Computed values

ωB97M-V//ωB97X-D3(BJ) predicts that gaseous SiCl2(NiPr2)⁺ (cation of: dichloro(diisopropylamido)silicon) has a 2S+1 (ground state) of 1.